DFT (r2SCAN) gives GeK2O4Sr [I-4, No. 82] an EFG Vzz (Sr) of 8.86 ×10²¹ V/m², a ηQ(Sr) of 0.00, a magnitude of CQ(Sr) of 65.3 MHz, a highest-frequency Sr NQR line of 10.9 MHz, an EFG Vzz (Ge) of 3.74 ×10²¹ V/m² and a ηQ(Ge) of 0.00. DFT (r2SCAN) gives B3CsS5 [P2_12_12_1, No. 19] an EFG Vzz (Cs) of -2.68 ×10²¹ V/m², a ηQ(Cs) of 0.93, a magnitude of CQ(Cs) of 0.222 MHz and a highest-frequency Cs NQR line of 0.043 MHz.